DFT results

* VFe₂Pd₆ [#69], uniaxially strained by -2% along [001]: DFT (r2SCAN) (remark: doubtful) net magnetization 0.62 μ_B/atom